## pyrite-type SiN2, uniaxial strain ε = +1.5% along [110]
r²SCAN results
remark: without LO-TO splitting
maximum zone-center phonon frequency (no LO-TO splitting): 1014 1/cm

## TiRh4Zn2Mg [P4/mmm]
PET-OMat-S (machine-learned potential) results
modulus of rigidity (Hill average): 72.44 GPa
Young's modulus E in the Hill approximation: 188.8 GPa
elastic stiffness coefficient c11: 268.0 GPa
elastic stiffness coefficient c12: 92.06 GPa
elastic stiffness coefficient c13: 124.0 GPa
elastic stiffness coefficient c33: 224.0 GPa

## Li3Ga [Fm-3m]
PBEsol results
volume per atom: 15.5 Å^3/atom

## YScAlN3 [P3m1], uniaxial strain ε = -1.6% along [1-100]
PBEsol results
remark: without LO-TO splitting
maximum zone-center phonon frequency (no LO-TO splitting): 667 1/cm

## CaZr2SeO8 [Cmmm]
r²SCAN results
lowest Γ-point phonon frequency excluding acoustic modes (imaginary reported as negative): 92.41 1/cm

## TiRu4Al3 [P4/mmm]
PBEsol results
lowest Γ-point phonon frequency excluding acoustic modes (imaginary reported as negative): 131.8 1/cm
phonon-induced electrical resistivity parallel to the basal plane at 300 K: 12.35 μΩ-cm
ρ_ph(300 K) along c: 12.48 μΩ-cm
e-ph coupling constant: 0.329
conduction-electron mean free path at 300 K: 7.583 nm

## SrAs2O6 [P-31m]
SG4 results
average electronic part of the relative permittivity: 3.501
isotropically averaged refractive index n(λ → ∞): 1.871
double refraction (n_e − n_o): -0.182

## Cs2AlH5 [P4/mmm]
PBEsol+D3(BJ) results
directional harmonic mean hole mass ⟨1/m_h*⟩⁻¹: 1.028 m_0
modulus of rigidity (Hill average): 18.43 GPa
Young's modulus E in the Hill approximation: 43.68 GPa
elastic stiffness coefficient c11: 50.07 GPa
elastic stiffness coefficient c12: -0.49 GPa

## Sn3As2Se3S3 [P1]
PBEsol results
volume per atom: 25.8 Å^3/atom

## RbAuSeSO8 [P1]
r²SCAN results
volume per atom: 15.5 Å^3/atom

## BaPdTe [F-43m]
r²SCAN0 results
calculated bandgap: 2.40 eV

## TiAl [Fd-3m]
r²SCAN results
D(E) averaged from about 0.2 eV below to about 0.2 eV above E_F: 0.905 states/eV per atom
average v_F: 3.236 10⁵ m/s
spin polarization near E_F: -24.25 %
isotropically averaged Drude plasma energy: 4.351 eV
⟨ρλ⟩ (orientational average): 9.896 10⁻¹⁶ Ω m²

## Ni2SnSb [P-6m2], under biaxial strain of -1.2% in the (0001) plane
PBEsol results
basal-plane ρλ: 7.994 10⁻¹⁶ Ω m²
ρ_0λ along c: 14.29 10⁻¹⁶ Ω m²
strain-induced change in total energy: 2.976 meV per atom
average in-plane normal stress (+ tensile, − compressive): -2.316 GPa

## Nb2TiSnS8 [P-1], uniaxial strain ε = +1.5% along [001]
HSE06+D3(BJ) results
calculated bandgap: 0.00 eV

## Zr4Cr [R-3m]
PBEsol results
remark: without LO-TO splitting
maximum zone-center phonon frequency (no LO-TO splitting): 199 1/cm

## In2Ga2SSe3 [Pm], under biaxial strain of -2% in the (001) plane
r²SCAN+D3(BJ) results
unit cell dimension a: 6.531 Å
b: 3.742 Å
lattice parameter c: 8.610 Å
density ρ: 5.200 g/cm3
mean NN distance: 2.440 Å
d_min(S–first shell): 2.346 Å